compound & symmetry & system & method & avg. transverse strain ε$_T$ [%] \\
\hline
ordered CdSe$_{0.5}$Te$_{0.5}$ & P$\bar{4}$m2 & uniaxially strained by -0.75% along [001] & DFT-r2SCAN & 0.302 \\
LaYO$_3$ & P$\bar{3}$m1 & uniaxially strained by +1% along [0001] & DFT-r2SCAN & -0.247 \\
CdI2-type HfS$_2$ & - & uniaxially strained by +1% along [1$\bar{1}$00] & r2SCAN+D3(BJ) & -0.172 \\
BaPdO$_3$ & P6$_3$mc & uniaxially strained by -1.2% along [11$\bar{2}$0] & DFT-r2SCAN & 0.257 \\